Simulation summary

When NaCl-type LaS (r2SCAN structure) is calculated with LAK + Boltzmann transport with a constant mean free path (remark: not checked against measurements; without dispersion, so weakly bound layers or chains may lie too far apart), the [ρ(B) − ρ(0)]/ρ(0) (orbital, B ⊥ J, mean of three axes, Bλ = 100 T nm) is 0.14 %, the [ρ(B) − ρ(0)]/ρ(0) (orbital, B ⊥ J, mean of three axes, Bλ = 1000 T nm) is 4.1 %, the ordinary (orbital) longitudinal magnetoresistance averaged over three axes at a field–mean-free-path product of 100 T nm is 0.11 % and the ordinary (orbital) longitudinal magnetoresistance averaged over three axes at a field–mean-free-path product of 1000 T nm is 1.8 %.
When an O vacancy in amorphous In-Ga-Zn oxide (In:Ga:Zn = 1:1:2) (162-atom sample no. 4) is calculated with DD-PBE0 (remark: a learned potential made the glass; not checked against measurements), the energy separation E$_{C}$ − E$_{T}$ for the +2/0 transition between the lowest-energy sites of the two charge states is 0.52 eV.
When the gas-phase dissociative electron attachment e⁻ + GaCl(NH2)2 → Ga(NH2)2⁻ + Cl is calculated with B2GP-PLYP-D3(BJ)//ωB97X-D3(BJ) (remark: not checked against measurements), the thermochemical reaction threshold ΔE(0 K) is 3.14 eV.
We ran RPBE ΔSCF on r2SCAN+rVV10 geometries on a surface Ti atom (bonded to 8 Si, and to F of the adsorbate; 0.1 Å above the adsorbate-free surface's top heavy atom; one of 3 alike) beside reacted ClF3 (split into Cl (on Ti) and 3 × F (on Ti)) on bare C54-phase TiSi$_{2}$(001) (coverage 0.64 per nm²) (remark: its lab check passed, but had no case like this; the thin slab distorts; the surface is metastable, as it has a lower form; its calibration, in a metal, may not carry over; other products may be lower) and found that its Ti 2p3/2 binding energy (referenced to the Fermi level, calibrated to one measured line) is 454.51 eV.